- Ag2WS4 (I-42m): r2SCAN lowest energy change on exchanging the positions of two dissimilar atoms 2.74 eV
- BaCu2Te2 (I4/mmm): r2SCAN+rVV10 lowest energy change on exchanging the positions of two dissimilar atoms 1.94 eV
- half-Heusler LuNiSb (F-43m): r2SCAN lowest energy change on exchanging the positions of two dissimilar atoms 6.70 eV
- Sc3Mn3SiAs2 (P-62m): r2SCAN lowest energy change on exchanging the positions of two dissimilar atoms 0.89 eV
- Ag2CdGeS4 (Pmn21): r2SCAN lowest energy change on exchanging the positions of two dissimilar atoms 0.20 eV
- ScNiAs (Pnma): r2SCAN lowest energy change on exchanging the positions of two dissimilar atoms 3.59 eV
- KNbTe2 (P63/mmc): r2SCAN+rVV10 lowest energy change on exchanging the positions of two dissimilar atoms 4.10 eV
- Heusler Co2HfSn (Fm-3m): r2SCAN lowest energy change on exchanging the positions of two dissimilar atoms 2.53 eV
- RaMg2Bi2 (P-3m1): r2SCAN+rVV10 lowest energy change on exchanging the positions of two dissimilar atoms 3.19 eV
- AgCdInS3 (P1): r2SCAN lowest energy change on exchanging the positions of two dissimilar atoms 0.10 eV
- CaMg2Bi2 (P-3m1): r2SCAN+rVV10 lowest energy change on exchanging the positions of two dissimilar atoms 1.38 eV